{"compound": "Cu5NiCa6As6", "space_group": "P-62m", "method": "hybrid DFT (HSE06)", "formation energy [eV per atom]": -0.9}
{"compound": "GaAl(NH3)Se3", "space_group": "P21", "method": "rev-vdW-DF2", "formation energy [eV per atom]": -0.6}
{"compound": "Cs2Na2PbSi11As10P2", "space_group": "Pm", "method": "DFT (r2SCAN)", "formation energy [eV per atom]": -0.3}
{"compound": "Nb3Ag2O7F3", "space_group": "Cc", "method": "r²SCAN+rVV10", "formation energy [eV per atom]": -2.5}
{"compound": "Cs8Pb7SnO12", "space_group": "P21/m", "method": "hybrid DFT (HSE06)", "formation energy [eV per atom]": -1.2}
{"compound": "HgMgTe2", "space_group": "R3m", "method": "r²SCANh", "formation energy [eV per atom]": -0.7}
{"compound": "V7S15", "space_group": "P-1", "method": "r²SCAN+rVV10", "formation energy [eV per atom]": -1.0}
{"compound": "W3VNi4O16", "space_group": "P1", "method": "DFT (r2SCAN)", "formation energy [eV per atom]": -1.9}
{"compound": "NaAg3Bi3AuCr16O56", "space_group": "I4", "method": "DFT (r2SCAN)", "formation energy [eV per atom]": -1.6}
{"compound": "V7Nb7NiAsO32", "space_group": "P1", "method": "r²SCAN+U", "formation energy [eV per atom]": -2.6}
{"compound": "GaNi4Si7", "space_group": "I-42m", "method": "DFT (r2SCAN)", "formation energy [eV per atom]": -0.4}
{"compound": "Pd15PtGe5Te6", "space_group": "Cm", "method": "DFT (r2SCAN)", "formation energy [eV per atom]": -0.4}
{"compound": "Al2CaSe4", "space_group": "I-4", "method": "r²SCAN+rVV10", "formation energy [eV per atom]": -1.4}
{"compound": "BiAuNb6", "space_group": "Cmcm", "method": "DFT (r2SCAN)", "formation energy [eV per atom]": 0.0}
{"compound": "AlPt5Ta", "space_group": "P4/mmm", "method": "DFT (r2SCAN)", "formation energy [eV per atom]": -0.8}
{"compound": "ReBiO5", "space_group": "P-1", "method": "r²SCAN+rVV10", "formation energy [eV per atom]": -1.6}
{"compound": "Mg2BiTe2", "space_group": "P-3m1", "method": "r²SCAN+rVV10", "formation energy [eV per atom]": -0.7}
{"compound": "Fe5Ge2B", "space_group": "I4/mcm", "method": "DFT (r2SCAN)", "formation energy [eV per atom]": 0.0}
{"compound": "WP4O12", "space_group": "I-4", "method": "DFT (r2SCAN)", "formation energy [eV per atom]": -2.1}
{"compound": "TaTbNd2N4", "space_group": "C2/c", "method": "DFT-PBEsol", "formation energy [eV per atom]": -1.5}
{"compound": "AlCd2AgS4", "space_group": "Pmn21", "method": "r²SCAN+rVV10", "formation energy [eV per atom]": -0.8}
{"compound": "Mg2Hf5O12", "space_group": "P-1", "method": "DFT (r2SCAN)", "formation energy [eV per atom]": -3.6}
{"compound": "Cs8H3O", "space_group": "R-3m", "method": "r²SCAN+rVV10", "formation energy [eV per atom]": -0.4}
{"compound": "Lu10Li10O19", "space_group": "Imm2", "method": "DFT (r2SCAN)", "formation energy [eV per atom]": -3.1}
{"compound": "SnGeF4", "space_group": "Aem2", "method": "r²SCAN+rVV10", "formation energy [eV per atom]": -2.3}
{"compound": "SrO2", "space_group": "I4/mmm", "method": "r²SCAN0", "formation energy [eV per atom]": -2.1, "experimental value": "formation enthalpy -633.4 kJ/mol (298 K)"}
{"compound": "GaBa2GeN", "space_group": "P21/m", "method": "r²SCAN+rVV10", "formation energy [eV per atom]": -0.8}
{"compound": "Ga8SbAs7", "space_group": "F-43m", "method": "hybrid DFT (HSE06)", "formation energy [eV per atom]": -0.4}
{"compound": "Ag2Y7CaGeSi6As3", "space_group": "R3m", "method": "DFT (r2SCAN)", "formation energy [eV per atom]": -1.0}
{"compound": "Hf11Zn12HgO36", "space_group": "P1", "method": "hybrid DFT (HSE06)", "formation energy [eV per atom]": -2.5}
{"compound": "In2SeS", "space_group": "P3m1", "method": "r²SCAN+rVV10", "formation energy [eV per atom]": -0.5}
{"compound": "Sn2Rh3ScSr", "space_group": "P4/nmm", "method": "r²SCAN+rVV10", "formation energy [eV per atom]": -0.9}